Computed values

## Hf3InP (Cmcm), +1.6% uniaxial strain parallel to [010]
MACE-MPA-0 (machine-learned potential) results
volume: 20.8 A^3/atom

## LaAu2Zn2 (I4/mmm)
DFT-PBEsol results
volume: 20.3 A^3/atom

## Ni3C (P6_322), +0.75% (10-10) biaxial strain
DFT-PBEsol results
volume: 9.5 A^3/atom

## Ti3Te4 (R-3), -1% (0001) biaxial strain
PET-OMat-S (machine-learned potential) results
volume: 28.5 A^3/atom